Calculations on Ni8PtSi3 [P1] (far pair) with PBEsol yield a density of states within about 0.4 eV of the Fermi level of 0.705 states/eV per atom. Calculations on a neutral N vacancy in Ti5Mo3C2N2 [C2] (36-atom cell) with HSE06 yield a density of states within about 0.4 eV of the Fermi level of 0.448 states/eV per atom. Calculations on calcium substituting for tin (Ca_Sn) in SnCu3 [P63/mmc] (1 out of 6) with r2SCAN yield a density of states within about 0.4 eV of the Fermi level of 0.280 states/eV per atom. With r2SCAN, we obtain for Zr8N2O3 [C2/m] a density of states within about 0.4 eV of the Fermi level of 0.403 states/eV per atom. With vdW-DF, we obtain for AgAu3Sr2 [Fmmm] a density of states within about 0.4 eV of the Fermi level of 0.344 states/eV per atom. With OFR2, we obtain for a neutral Hf vacancy in HfTa2Nb2C5 [R-3m] (40-atom cell) a density of states within about 0.4 eV of the Fermi level of 0.319 states/eV per atom. With PBEsol, we obtain for MgYbGe [Pnma] a density of states within about 0.4 eV of the Fermi level of 4.772 states/eV per atom. With r2SCAN+rVV10, we obtain for copper substituting for chromium (Cu_Cr) in Cr2V3 [I4/mmm] (1 out of 10) a density of states within about 0.4 eV of the Fermi level of 0.927 states/eV per atom.